Formula, Space group, System, Method, Remark, Result
wurtzite zinc oxide, P6₃mc, "Mg substitutional on Zn paired with an O vacancy defect, total magnetic moment 1 μB for q = +1 and 0 μB for q = 0", r2SCAN, one charge is never the lowest (negative U); the pair isn't bound at some charges; this method missed its lab check, (+/0) CTL above the VBM 0.54 eV; (+/0) CTL below the CBM 0.72 eV
bixbyite indium(III) oxide, Ia3̄, "Au substitutional on In, on In bonded to 6 O at 2.18 Å on average, magnetization 1 μB per cell at charge +1 and 0 μB per cell at charge 0, not the lowest-energy form at charge 0", DD-r2SCAN, one charge is never the lowest (negative U), (+/0) CTL above the VBM 2.01 eV; (+/0) CTL below the CBM 1.51 eV
monoclinic HfO2, P21/c, "Ca on Hf's site next to Ta on Hf's site, in its lowest form at each charge", DD-r2SCAN, the pair may not be bound; not checked against measurements, "(2-/3-) CTL above the VBM 6.13 eV; d(E_T − E_V)/dp, -2/-3 level 35 meV/GPa; pressure coefficient of E_C − ε(-2/-3) -27 meV/GPa"
luzonite Ga₀.₇₅Al₀.₂₅As, -, "Ru in an interstitial position, atomically ordered alloy", DD-RSH-CAM, a lower state may be missing; less sure for a partly filled d or f shell; a charge may not be stable; this method missed its lab check, (2+/+) CTL above the VBM 0.29 eV; (2+/+) CTL below the CBM 1.60 eV